Computed values

Crystal, Symmetry, Method, Average distance from the V site to its 6 nearest neighbors [Å]
Rh3VAs4, Pm, r2SCAN, 2.542
GaVO4, P2/c, r2SCAN, 1.886
HfTaV2O8, C2/m, r2SCAN, 1.983
Hf2VWC4, C2/m, r2SCAN, 2.166
HfV2Se6, C2/m, r²SCAN+rVV10, 2.528
Sc2VNiO6, P21/c, r2SCAN, 1.932
Zr3V2Se10, C2/m, r²SCAN+D3(BJ), 2.538
Zr2V2S7Se, Cm, r2SCAN, 2.418
VPtS2Se2, Pm, rev-vdW-DF2, 2.449
LaVO3, C2/m, r2SCAN, 1.993
VSn3S5Se3, Cm, r2SCAN, 2.469
VPtTe4, P2/m, rev-vdW-DF2, 2.725
HfVS4, C2/m, r²SCAN+D3(BJ), 2.404